Calculated properties

[PBE0-D3(BJ)//ωB97X-D3(BJ)] dissociative electron ionisation of an isolated CClBrI molecule giving neutral CBrI, Cl⁺ and 2 outgoing electrons (remark: not checked against measurements): thermochemical reaction threshold ΔE(0 K) = 16.22 eV